Simulation summary

r2SCAN+rVV10 gives Cd-doped wurtzite ZnO with Cd on 25% of cation sites ((0001) film, biaxial strain ε = 0%, one quasi-random cation arrangement in a Zn36Cd12O48 cell) a mean Bader charge of Zn of 1.29 e, a mean Bader charge of Cd of 1.21 e and a mean Bader charge of O of -1.27 e. r2SCAN+rVV10 predicts that layered hexagonal (held flat) ZnS with Ca on 8.33% of the cation sites (stress-free, one quasi-random Zn44Ca4S48 cell) has a mean Bader charge of Zn of 1.00 e, a mean Bader charge of Ca of 1.49 e and a mean Bader charge of S of -1.04 e. r2SCAN+rVV10 predicts that lithium-substituted bulk ZnO in the graphite-like hexagonal phase (sheets held planar, 8.33% of cations substituted, compensated by removing 4.17% of the oxygen) (fully relaxed Zn44Li4O46 supercell, one special quasi-random structure) has a mean Bader charge of Zn of 1.30 e, a mean Bader charge of Li of 0.89 e and a mean Bader charge of O of -1.32 e. r2SCAN+rVV10 predicts that sphalerite-type ZnO with Sn occupying 2.08% of the cation sublattice and compensating vacancies occupying 2.08% of it (fully relaxed Zn46SnO48 supercell, one special quasi-random structure) has a mean Bader charge of Zn of 1.28 e, a mean Bader charge of Sn of 2.36 e and a mean Bader charge of O of -1.28 e.